First-principles data

Compound	Space group	Case	Method	Result
LiNbO3-type MgSiO3	-	(11-20)-oriented surface, film thickness 7.3 Å	LDA	ionization potential 7.04 eV
Cd2ZnS3	#44	-	PBE0	calculated widest gap in the density of states around EF 3.025 eV; calculated energy gap between occupied and unoccupied states 3.025 eV